Computed values

amorphous ternary oxide containing gallium and zinc in a mole ratio of 1 to 1, O atom (neighbours Ga at 1.81 Å (which has 4 O), Ga at 1.82 Å (3 O), Zn at 2.00 Å (5 O); 3.13 Å from the defect) at an O vacancy (charge +1; the missing O was bonded to 2 Ga and 1 Zn; nearest metals Ga at 1.9 Å, Zn at 2.2 Å, Ga at 2.9 Å, Ga at 3.0 Å and Ga at 3.6 Å) by r2SCAN (remark: a learned potential made the glass; this form is never the stable one in HSE06) => spin-up minus spin-down s-electron count in the atomic PAW sphere 0.004 electrons, atomic p spin population (PAW sphere) 0.090 electrons
amorphous ternary oxide containing gallium and zinc in a mole ratio of 1 to 5, Zn atom (neighbours O at 1.93, 1.94 and 2.04 Å; nearest metal Zn at 2.71 Å; 1.97 Å from the defect) at an O vacancy (charge +1; the missing O was bonded to 4 Zn; nearest metals Zn at 1.8 Å, Zn at 2.0 Å, Zn at 2.2 Å, Zn at 2.7 Å and Zn at 3.6 Å) by r2SCAN (remark: a learned potential made the glass; this form is never the stable one in HSE06) => spin-up minus spin-down s-electron count in the atomic PAW sphere 0.040 electrons, atomic p spin population (PAW sphere) 0.049 electrons, l = 2 spin population in the atom's PAW augmentation sphere 0.009 electrons
amorphous In-Ga-Zn oxide (In:Ga:Zn = 3:1:2), In atom (neighbours O at 2.07, 2.09, 2.09, 2.30 and 2.37 Å; nearest metal Zn at 2.87 Å; 4.83 Å from the defect) at an O vacancy (charge +1; the missing O was bonded to 3 In and 1 Zn; nearest metals Zn at 1.7 Å, In at 2.1 Å, In at 2.4 Å, In at 2.7 Å and In at 3.4 Å) by r2SCAN (remark: a learned potential made the glass; it may ionize in a larger cell; this form is never the stable one in HSE06) => spin-up minus spin-down s-electron count in the atomic PAW sphere 0.005 electrons, atomic p spin population (PAW sphere) 0.001 electrons, l = 2 spin population in the atom's PAW augmentation sphere 0.000 electrons
low-density amorphous InGaZnO$_4$ (4.75 g/cm³), O atom (neighbours Ga at 1.91 Å (which has 3 O), Zn at 2.09 Å (3 O), In at 2.17 Å (5 O), In at 2.44 Å (6 O); 2.62 Å from the defect) at an O vacancy holding one H (charge 0; as H on metal; the missing O was bonded to 2 Ga and 1 Zn; nearest metals Zn at 1.7 Å, Ga at 1.7 Å, Ga at 2.7 Å, Ga at 3.6 Å and In at 3.8 Å) by LAK on r2SCAN geometries (remark: a learned potential made the glass; it may ionize in a larger cell; this form is never the stable one in HSE06) => spin-up minus spin-down s-electron count in the atomic PAW sphere 0.009 electrons, atomic p spin population (PAW sphere) 0.060 electrons
amorphous form of Ga$_2$O$_3$, Ga atom (neighbours O at 1.80, 1.81, 1.85 and 1.85 Å; nearest metal Ga at 3.02 Å; 4.53 Å from the defect) at an O vacancy (charge +1; the missing O was bonded to 3 Ga; nearest metals Ga at 1.7 Å, Ga at 1.9 Å, Ga at 2.4 Å, Ga at 3.3 Å and Ga at 3.6 Å) by HSE06 on r2SCAN geometries (remark: a learned potential made the glass; this form is never the stable one in HSE06) => spin-up minus spin-down s-electron count in the atomic PAW sphere 0.004 electrons, atomic p spin population (PAW sphere) 0.004 electrons, l = 2 spin population in the atom's PAW augmentation sphere 0.001 electrons
amorphous In-Ga-Zn oxide (In:Ga:Zn = 1:1:4), O atom (neighbours Ga at 1.83 Å (which has 4 O), Zn at 1.95 Å (4 O), Zn at 2.11 Å (5 O); 2.41 Å from the defect) with the most spin in its sphere at interstitial H (charge 0; as H on metal; nearest metals Zn at 1.7 Å, Zn at 1.8 Å, Ga at 3.1 Å, Ga at 3.2 Å and Zn at 3.7 Å) by LAK on r2SCAN geometries (remark: a learned potential made the glass; the structure isn't a minimum in HSE06; this form is never the stable one in HSE06) => spin-up minus spin-down s-electron count in the atomic PAW sphere 0.005 electrons, atomic p spin population (PAW sphere) 0.184 electrons
amorphous InGaZnO_x (In/Ga/Zn molar ratio 1/1/2), O atom (neighbours Ga at 1.89 Å (which has 4 O), Zn at 2.07 Å (5 O), In at 2.21 Å (6 O), In at 2.34 Å (4 O); 3.55 Å from the defect) at an O vacancy holding one H (charge 0; as H on metal; the missing O was bonded to 1 In and 3 Zn; nearest metals Zn at 1.7 Å, In at 1.9 Å, Zn at 2.1 Å, Zn at 2.6 Å and Zn at 3.5 Å) by r2SCAN (remark: a learned potential made the glass; it may ionize in a larger cell; this form is never the stable one in HSE06) => spin-up minus spin-down s-electron count in the atomic PAW sphere 0.009 electrons, atomic p spin population (PAW sphere) 0.050 electrons
amorphous InGaZnO_x (In/Ga/Zn molar ratio 1/4/1), In atom (neighbours O at 2.07, 2.12, 2.14, 2.14 and 2.14 Å; nearest metal Ga at 3.29 Å; 4.64 Å from the defect) at an O vacancy (charge +1; the missing O was bonded to 3 Ga; nearest metals Ga at 1.6 Å, Ga at 1.8 Å, Ga at 2.4 Å, Ga at 3.6 Å and Ga at 3.7 Å) by HSE06 on r2SCAN geometries (remark: a learned potential made the glass; this form is never the stable one in HSE06) => spin-up minus spin-down s-electron count in the atomic PAW sphere 0.002 electrons, atomic p spin population (PAW sphere) 0.002 electrons, l = 2 spin population in the atom's PAW augmentation sphere 0.001 electrons
amorphous ternary oxide containing indium and gallium in a mole ratio of 2 to 1, In atom (neighbours O at 2.11, 2.13, 2.17, 2.22 and 2.24 Å; nearest metal Ga at 3.10 Å; 4.09 Å from the defect) at an O vacancy (charge +1; the missing O was bonded to 2 In and 2 Ga; nearest metals In at 1.8 Å, Ga at 2.0 Å, In at 2.3 Å, Ga at 2.8 Å and Ga at 3.4 Å) by HSE06 on r2SCAN geometries (remark: a learned potential made the glass; it may ionize in a larger cell; this form is never the stable one in HSE06) => spin-up minus spin-down s-electron count in the atomic PAW sphere 0.007 electrons, atomic p spin population (PAW sphere) 0.002 electrons, l = 2 spin population in the atom's PAW augmentation sphere 0.000 electrons
amorphous Ga-Zn oxide (Ga:Zn = 5:1), Zn atom (neighbours O at 1.88, 1.89 and 2.03 Å; nearest metal Ga at 3.02 Å; 3.93 Å from the defect) at an O vacancy (charge +1; the missing O was bonded to 3 Ga; nearest metals Ga at 1.6 Å, Ga at 1.7 Å, Ga at 2.6 Å, Ga at 3.3 Å and Ga at 3.4 Å) by HSE06 on r2SCAN geometries (remark: a learned potential made the glass; the structure isn't a minimum in HSE06; this form is never the stable one in HSE06) => spin-up minus spin-down s-electron count in the atomic PAW sphere -0.001 electrons, atomic p spin population (PAW sphere) 0.000 electrons, l = 2 spin population in the atom's PAW augmentation sphere 0.002 electrons
amorphous InGaZnO_x (In/Ga/Zn molar ratio 2/1/1), In atom (neighbours O at 2.14, 2.16, 2.19 and 2.20 Å; H at 1.95 Å; nearest metal Zn at 2.86 Å; 1.84 Å from the defect) with the most spin in its sphere at an O vacancy holding one H (charge 0; as H on metal; the missing O was bonded to 3 In and 1 Zn; nearest metals In at 1.8 Å, Zn at 2.1 Å, In at 2.2 Å, In at 2.4 Å and Ga at 3.3 Å) by LAK on r2SCAN geometries (remark: a learned potential made the glass; it may ionize in a larger cell; this form is never the stable one in HSE06) => spin-up minus spin-down s-electron count in the atomic PAW sphere 0.057 electrons, atomic p spin population (PAW sphere) 0.067 electrons, l = 2 spin population in the atom's PAW augmentation sphere 0.014 electrons
amorphous In-Ga oxide (In:Ga = 1:5), O atom (neighbours Ga at 1.86 Å (which has 4 O), In at 2.12 Å (5 O), In at 2.28 Å (6 O), In at 2.56 Å (6 O); 2.75 Å from the defect) at an O vacancy (charge +1; the missing O was bonded to 2 In and 2 Ga; nearest metals Ga at 2.1 Å, In at 2.2 Å, In at 2.2 Å, Ga at 2.6 Å and Ga at 3.1 Å) by HSE06 on r2SCAN geometries (remark: a learned potential made the glass; this form is never the stable one in HSE06) => spin-up minus spin-down s-electron count in the atomic PAW sphere 0.009 electrons, atomic p spin population (PAW sphere) 0.039 electrons
amorphous ternary oxide containing gallium and zinc in a mole ratio of 2 to 1, Zn atom (neighbours O at 1.86, 1.86 and 1.92 Å; H at 1.68 Å; nearest metal Zn at 3.08 Å; 1.68 Å from the defect) at interstitial H (charge 0; as H on metal; nearest metals Zn at 1.7 Å, Zn at 2.8 Å, Ga at 3.2 Å, Ga at 3.3 Å and Ga at 3.4 Å) by r2SCAN (remark: a learned potential made the glass; this form is never the stable one in HSE06) => spin-up minus spin-down s-electron count in the atomic PAW sphere -0.017 electrons, atomic p spin population (PAW sphere) 0.032 electrons, l = 2 spin population in the atom's PAW augmentation sphere 0.093 electrons
amorphous InGaZnO_x (In/Ga/Zn molar ratio 1/3/2), O atom (neighbours Ga at 1.86 Å (which has 4 O), Ga at 1.88 Å (3 O), Zn at 1.97 Å (4 O); 2.87 Å from the defect) at an O vacancy (charge +1; the missing O was bonded to 2 Ga and 1 Zn; nearest metals Ga at 1.7 Å, Zn at 2.9 Å, Ga at 3.0 Å, Ga at 3.1 Å and Ga at 3.3 Å) by r2SCAN (remark: a learned potential made the glass; this form is never the stable one in HSE06) => spin-up minus spin-down s-electron count in the atomic PAW sphere 0.009 electrons, atomic p spin population (PAW sphere) 0.052 electrons
amorphous In-Ga-Zn oxide (In:Ga:Zn = 1:3:6), In atom (neighbours O at 2.06, 2.07, 2.10, 2.13 and 2.24 Å; nearest metal Zn at 3.20 Å; 5.04 Å from the defect) at an O vacancy (charge +1; the missing O was bonded to 2 Ga and 1 Zn; nearest metals Ga at 1.7 Å, Zn at 2.6 Å, Zn at 3.1 Å, Ga at 3.2 Å and Zn at 3.5 Å) by HSE06 on r2SCAN geometries (remark: a learned potential made the glass; this form is never the stable one in HSE06) => spin-up minus spin-down s-electron count in the atomic PAW sphere 0.009 electrons, atomic p spin population (PAW sphere) 0.004 electrons, l = 2 spin population in the atom's PAW augmentation sphere 0.001 electrons
amorphous InGaZnO_x (In/Ga/Zn molar ratio 5/1/6), O atom (neighbours Ga at 1.86 Å (which has 3 O), Zn at 1.88 Å (3 O), Zn at 2.01 Å (4 O), In at 2.60 Å (6 O); 2.75 Å from the defect) at an O vacancy (charge +1; the missing O was bonded to 1 In, 1 Ga and 1 Zn; nearest metals Zn at 1.7 Å, Ga at 1.9 Å, In at 2.7 Å, Zn at 3.3 Å and Zn at 3.3 Å) by LAK on r2SCAN geometries (remark: a learned potential made the glass; it may ionize in a larger cell; this form is never the stable one in HSE06) => spin-up minus spin-down s-electron count in the atomic PAW sphere 0.004 electrons, atomic p spin population (PAW sphere) 0.053 electrons